Calculations on AuBr6Cs2Pd (I4/mmm, #139) with r2SCAN+rVV10 yield a reflectance (λ = 450 nm) of 12 %, a reflectance (λ = 550 nm) of 25 %, a reflectance (λ = 633 nm) of 41 % and a reflectance (λ = 650 nm) of 45 %. With r²SCAN, we obtain for BPdTa (Cmcm, #63) a reflectance (λ = 450 nm) of 53 %, a reflectance (λ = 550 nm) of 52 %, a reflectance (λ = 633 nm) of 53 % and a reflectance (λ = 650 nm) of 53 %.